Crystal  Space group  Case  Method  Remark  Result
Au1 Ge1 Zn1  #216  -  DFT (LDA)  doubtful: it includes the strain energy of another functional's geometry  heat of formation -0.09 eV atom⁻¹
Ga1 O3 Si1(101̄1) surface  #162  10.1 Å film  MACE-MPA-0+D3(BJ) (machine-learned potential)  -  surface energy γ 1.22 J/m2
Au3 Ge1 Sc4(101̄0) surface  #166  4.1 Å film  DFT-PBEsol  -  electron work function 3.48 eV
ordered Mg₀.₁₂₅Cd₀.₅Hg₀.₃₇₅S  #156  Sb on the Hg site (site 3 of 3), 1 in 9  r2SCAN+D3(BJ)  -  substitution energy 1.61 eV
Al1 As3 Ga2  #9  neutral As vacancy defect (site 2 of 3), 48-atom cell  DFT-r2SCAN  -  calculated largest Eg near the Fermi energy 0.489 eV; calculated occupied-unoccupied gap 0.000 eV
Ge1 La2 Ni4 Sb3  #115  Si on the Sb site (4-fold site), 1 in 12  DFT-PBEsol  -  D(E) averaged from about 0.4 eV below to about 0.4 eV above EF 0.528 states/eV per atom
ordered MgSn₀.₅Ge₀.₅N₂  #31  Si on the Sn site, 1 in 4  r2SCANh  -  calculated largest Eg near the Fermi energy 2.939 eV; calculated occupied-unoccupied gap 2.939 eV
tritin tetraoxide  #14  Cu on the Sn site (6-fold site), 1 in 12  PBEsol+DMFT  -  long-time d-shell moment in the paramagnet (maximum over sites) 0.813 Bohr magnetons; largest instantaneous d-shell magnetic moment 0.945 Bohr magnetons